At the HSE06@PBE level, YAlO3 (R-3) (+0.5% biaxial strain in the (0001) plane) shows a calculated bandgap energy of 6.57 eV.
As measured, LiInTe2 (chalcopyrite, I-42d) has a band gap of 1.46 eV. At the LAK level, LiInTe2 (R3m) shows a calculated direct gap Eg,dir of 0.688 eV.